Calculated properties

Calculations on N atoms dispersed at random in the lattice interstices of copper dialuminide [I4/mcm] (11.9 per 100 lattice sites) with DFT (PBEsol) (remark: a cell changed shape, which a film might not allow) yield a typical N–N nearest-neighbor distance of 4.46 Å, a typical interatomic distance from nitrogen to the closest copper atom of 3.09 Å, a typical interatomic distance from nitrogen to the closest aluminum atom of 1.87 Å, a typical Cu–Cu nearest-neighbor distance of 2.37 Å, a typical interatomic distance from copper to the closest aluminum atom of 2.52 Å and a typical Al–Al nearest-neighbor distance of 2.76 Å.
With DFT (PBEsol), we obtain for a-TaN (melt-quenched) (remark: a learned potential made the glass) a typical nearest-neighbour N–N separation of 2.66 Å, a typical N–Ta distance (closest Ta to each N) of 2.04 Å and a typical nearest-neighbour Ta–Ta separation of 2.84 Å.